Simulation summary

Formula	System	Functional	Remark	¹⁷O QCC (C_Q) [MHz]	Asymmetry parameter of the nuclear quadrupole interaction
amorphous InGaZnO4 of low density (4.75 g/cm³)	O atom (bonded to 2 In, 1 Ga and 1 Zn; 3.17 Å from the defect) at an O vacancy (charge +2; the missing O was bonded to 1 In and 1 Ga; nearest metals In at 2.4 Å, Ga at 2.5 Å, In at 3.0 Å, Ga at 3.3 Å and Zn at 3.3 Å)	r2SCAN meta-GGA	such values missed their lab check; a learned potential made the glass; includes a lasting rearrangement of the glass	3.50	0.23